Computed values

## AsBi<sub>3</sub>P<sub>2</sub> (Cm)
vdW-DF3-opt2 results
mean atomic volume: 28 Å^3/atom

## Ru<sub>2</sub>LaGeP (I4mm), +1% equibiaxial strain in (001)
DFT-HSE06 results
mean atomic volume: 18 Å^3/atom

## Al3GaN2As2 (Amm2)
DFT-r2SCAN results
mean atomic volume: 16 Å^3/atom

## Ca<sub>4</sub>AsSeSCl (I-4m2), under uniaxial strain of +1% in the [100] direction
DFT-r2SCAN results
mean atomic volume: 25 Å^3/atom

## Zn<sub>2</sub>CdSe<sub>2</sub>Te (P3m1)
DFT-r2SCAN results
mean atomic volume: 27 Å^3/atom

## PbGe5Si2 (P3m1)
GFN1-xTB (tight binding) results
mean atomic volume: 26 Å^3/atom

## Sn<sub>4</sub>Ge<sub>3</sub>PbSi<sub>2</sub> (R3m)
rev-vdW-DF2 results
mean atomic volume: 30 Å^3/atom

## In<sub>4</sub>NPAs<sub>2</sub> (I-4)
DFT-r2SCAN results
mean atomic volume: 24 Å^3/atom

## In<sub>2</sub>SiS (I-42d)
DFT-PBEsol results
mean atomic volume: 27 Å^3/atom

## GaAl3N4 (P-43m)
LAK results
mean atomic volume: 11 Å^3/atom

## AgAuLiLa (R3m)
DFT-PBEsol results
mean atomic volume: 22 Å^3/atom

## LuCsTeSe (R3m)
r2SCAN+D3(BJ)-ATM results
mean atomic volume: 34 Å^3/atom

## Ga<sub>2</sub>AlInPSb<sub>3</sub> (Cm)
rev-vdW-DF2 results
mean atomic volume: 29 Å^3/atom

## AlGa<sub>5</sub>Sb<sub>6</sub> (P3m1)
PET-OMAD-S+D3(BJ) (machine-learned potential) results
mean atomic volume: 28 Å^3/atom

## YScAl2N4 (C2/m), -1.2% biaxial strain in the (010) plane
DFT-PBEsol results
mean atomic volume: 10 Å^3/atom

## YAu2Al (Fm-3m)
AM05 results
mean atomic volume: 19 Å^3/atom